First-principles data

crystal & case & method & remark & result \\
\hline
N occupying the oxygen site in a-Ga₂O₃ & at an O site originally bonded to Ga at 1.85 Å, Ga at 1.85 Å, Ga at 1.96 Å & HSE & a learned potential made the glass; not checked against measurements, and a related check on crystals missed; one site in one model & reaction energy for filling the oxygen vacancy with ½N₂ (charge state 0 → -1, Fermi level at the CBM, negative if favorable) 0.17 eV; reaction energy for filling the oxygen vacancy with ½N₂ (charge state +2 → -1, Fermi level at the CBM, negative if favorable) -1.17 eV \\
substitutional nitrogen impurity (N_O) in amorphous In-Ga-Zn-O of composition In:Ga:Zn = 2:1:1 & at an O site originally bonded to In at 2.02 Å, In at 2.06 Å, In at 2.12 Å & HSE & a learned potential made the glass; not checked against measurements, and a related check on crystals missed; one site in one model & reaction energy for filling the oxygen vacancy with ½N₂ (charge state 0 → -1, Fermi level at the CBM, negative if favorable) 1.70 eV; reaction energy for filling the oxygen vacancy with ½N₂ (charge state +2 → -1, Fermi level at the CBM, negative if favorable) 1.18 eV \\
F_O in a-InGaZnO₄ (cooling rate 270 K/ps) & mean over sites & r²SCAN & a learned potential made the glass; not checked against measurements; the sites that gave a value needn't be typical & reaction energy for filling the oxygen vacancy with ½F₂ (charge state 0 → +1, Fermi level at the CBM, negative if favorable) -4.76 eV; reaction energy for filling the oxygen vacancy with ½F₂ (charge state +2 → +1, Fermi level at the CBM, negative if favorable) -4.44 eV \\
substitutional fluorine impurity (F_O) in an amorphous oxide of In and Zn in the atomic ratio 2:1 & at an O site originally bonded to Zn at 2.09 Å, In at 2.15 Å, In at 2.17 Å, In at 2.21 Å & HISS & a learned potential made the glass; not checked against measurements; one site in one model & reaction energy for filling the oxygen vacancy with ½F₂ (charge state +2 → +1, Fermi level at the CBM, negative if favorable) -5.36 eV \\
substitutional fluorine impurity (F_O) in an amorphous oxide of In and Ga in the atomic ratio 3:1 & at an O site originally bonded to Ga at 1.84 Å, Ga at 1.98 Å, In at 2.24 Å, In at 2.43 Å & HSE06 (relaxed in HSE06) & a learned potential made the glass; not checked against measurements; one site in one model & reaction energy for filling the oxygen vacancy with ½F₂ (charge state +2 → +1, Fermi level at the CBM, negative if favorable) -3.74 eV \\
substitutional nitrogen impurity (N_O) in amorphous In-Ga-Zn-O of composition In:Ga:Zn = 3:1:1 & at an O site originally bonded to Ga at 1.83 Å, In at 2.07 Å, In at 2.20 Å & r²SCAN & a learned potential made the glass; not checked against measurements, and a related check on crystals missed; one site in one model; in a larger cell the conduction band may take its electrons & reaction energy for filling the oxygen vacancy with ½N₂ (charge state 0 → -1, Fermi level at the CBM, negative if favorable) 1.38 eV; reaction energy for filling the oxygen vacancy with ½N₂ (charge state +2 → -1, Fermi level at the CBM, negative if favorable) 1.64 eV \\
substitutional nitrogen impurity (N_O) in amorphous In-Ga-Zn-O of composition In:Ga:Zn = 3:2:1 & at an O site originally bonded to Ga at 1.91 Å, In at 2.17 Å, In at 2.21 Å, Zn at 2.24 Å & HSE & a learned potential made the glass; not checked against measurements, and a related check on crystals missed; one site in one model & reaction energy for filling the oxygen vacancy with ½N₂ (charge state 0 → -1, Fermi level at the CBM, negative if favorable) 0.06 eV; reaction energy for filling the oxygen vacancy with ½N₂ (charge state +2 → -1, Fermi level at the CBM, negative if favorable) 0.89 eV \\
substitutional fluorine impurity (F_O) in amorphous In-Ga-Zn-O of composition In:Ga:Zn = 2:3:1 & at an O site originally bonded to Ga at 1.95 Å, Ga at 2.12 Å, In at 2.13 Å, In at 2.30 Å & DD-PBE0 & a learned potential made the glass; not checked against measurements; one site in one model & reaction energy for filling the oxygen vacancy with ½F₂ (charge state 0 → +1, Fermi level at the CBM, negative if favorable) -4.22 eV; reaction energy for filling the oxygen vacancy with ½F₂ (charge state +2 → +1, Fermi level at the CBM, negative if favorable) -5.41 eV \\
substitutional fluorine impurity (F_O) in amorphous In-Ga-Zn-O of composition In:Ga:Zn = 1:1:2 & at an O site originally bonded to Ga at 1.92 Å, Zn at 1.94 Å, Zn at 2.03 Å, In at 2.20 Å & DD-PBE0 & a learned potential made the glass; not checked against measurements; one site in one model & reaction energy for filling the oxygen vacancy with ½F₂ (charge state 0 → +1, Fermi level at the CBM, negative if favorable) -4.14 eV; reaction energy for filling the oxygen vacancy with ½F₂ (charge state +2 → +1, Fermi level at the CBM, negative if favorable) -4.93 eV \\
substitutional fluorine impurity (F_O) in amorphous In-Ga-Zn-O of composition In:Ga:Zn = 1:4:1 & at an O site originally bonded to Ga at 1.83 Å, Ga at 1.87 Å, In at 2.25 Å & DD-PBE0 & a learned potential made the glass; not checked against measurements; one site in one model & reaction energy for filling the oxygen vacancy with ½F₂ (charge state 0 → +1, Fermi level at the CBM, negative if favorable) -3.84 eV; reaction energy for filling the oxygen vacancy with ½F₂ (charge state +2 → +1, Fermi level at the CBM, negative if favorable) -5.64 eV \\
N on O's site in amorphous Ga-Zn oxide (Ga:Zn = 1:1) & at an O site originally bonded to Ga at 1.84 Å, Ga at 1.86 Å, Zn at 1.94 Å & r²SCAN & a learned potential made the glass; not checked against measurements, and a related check on crystals missed; one site in one model & reaction energy for filling the oxygen vacancy with ½N₂ (charge state 0 → -1, Fermi level at the CBM, negative if favorable) 0.46 eV; reaction energy for filling the oxygen vacancy with ½N₂ (charge state +2 → -1, Fermi level at the CBM, negative if favorable) -0.20 eV \\
substitutional fluorine impurity (F_O) in an amorphous oxide of In and Ga in the atomic ratio 1:1 & mean over sites & HSE06 (relaxed in HSE06) & a learned potential made the glass; not checked against measurements; the sites that gave a value needn't be typical & reaction energy for filling the oxygen vacancy with ½F₂ (charge state 0 → +1, Fermi level at the CBM, negative if favorable) -4.22 eV; reaction energy for filling the oxygen vacancy with ½F₂ (charge state +2 → +1, Fermi level at the CBM, negative if favorable) -4.44 eV \\
substitutional nitrogen impurity (N_O) in amorphous In-Ga-Zn-O of composition In:Ga:Zn = 1:1:4 & at an O site originally bonded to Zn at 1.97 Å, Zn at 1.97 Å, In at 2.08 Å, In at 2.48 Å & HSE06 (relaxed in HSE06) & a learned potential made the glass; not checked against measurements, and a related check on crystals missed; one site in one model & reaction energy for filling the oxygen vacancy with ½N₂ (charge state 0 → -1, Fermi level at the CBM, negative if favorable) 1.01 eV; reaction energy for filling the oxygen vacancy with ½N₂ (charge state +2 → -1, Fermi level at the CBM, negative if favorable) 0.64 eV \\
substitutional fluorine impurity (F_O) in an amorphous oxide of In and Zn in the atomic ratio 1:3 & at an O site originally bonded to Zn at 1.96 Å, Zn at 1.96 Å, Zn at 2.00 Å, Zn at 2.05 Å & HISS & a learned potential made the glass; not checked against measurements; one site in one model & reaction energy for filling the oxygen vacancy with ½F₂ (charge state 0 → +1, Fermi level at the CBM, negative if favorable) -4.94 eV; reaction energy for filling the oxygen vacancy with ½F₂ (charge state +2 → +1, Fermi level at the CBM, negative if favorable) -5.58 eV \\
substitutional chlorine impurity (Cl_O) in amorphous In-Ga-Zn-O of composition In:Ga:Zn = 1:3:2 & at an O site originally bonded to Ga at 1.85 Å, In at 2.06 Å, In at 2.12 Å, Zn at 2.47 Å & HSE06 (relaxed in HSE06) & a learned potential made the glass; not checked against measurements; one site in one model & reaction energy for filling the oxygen vacancy with ½Cl₂ (charge state 0 → +1, Fermi level at the CBM, negative if favorable) -0.60 eV; reaction energy for filling the oxygen vacancy with ½Cl₂ (charge state +2 → +1, Fermi level at the CBM, negative if favorable) -1.85 eV \\
substitutional chlorine impurity (Cl_O) in an amorphous oxide of In and Ga in the atomic ratio 1:2 & at an O site originally bonded to Ga at 1.94 Å, Ga at 1.97 Å, In at 2.19 Å & HISS & a learned potential made the glass; not checked against measurements; one site in one model & reaction energy for filling the oxygen vacancy with ½Cl₂ (charge state 0 → +1, Fermi level at the CBM, negative if favorable) -2.26 eV; reaction energy for filling the oxygen vacancy with ½Cl₂ (charge state +2 → +1, Fermi level at the CBM, negative if favorable) -2.40 eV \\
Cl on O's site in amorphous Ga-Zn oxide (Ga:Zn = 1:2) & at an O site originally bonded to Ga at 1.92 Å, Zn at 1.96 Å, Zn at 1.99 Å, Zn at 2.09 Å & HSE06 (relaxed in HSE06) & a learned potential made the glass; not checked against measurements; one site in one model; includes a lasting rearrangement of the glass & reaction energy for filling the oxygen vacancy with ½Cl₂ (charge state 0 → +1, Fermi level at the CBM, negative if favorable) -1.47 eV; reaction energy for filling the oxygen vacancy with ½Cl₂ (charge state +2 → +1, Fermi level at the CBM, negative if favorable) -2.23 eV \\
substitutional nitrogen impurity (N_O) in an amorphous oxide of Ga and Zn in the atomic ratio 1:5 & at an O site originally bonded to Ga at 1.84 Å, Zn at 1.96 Å, Zn at 2.06 Å, Zn at 2.15 Å & HSE06 (relaxed in HSE06) & a learned potential made the glass; not checked against measurements, and a related check on crystals missed; one site in one model & reaction energy for filling the oxygen vacancy with ½N₂ (charge state 0 → -1, Fermi level at the CBM, negative if favorable) -0.30 eV; reaction energy for filling the oxygen vacancy with ½N₂ (charge state +2 → -1, Fermi level at the CBM, negative if favorable) -2.06 eV \\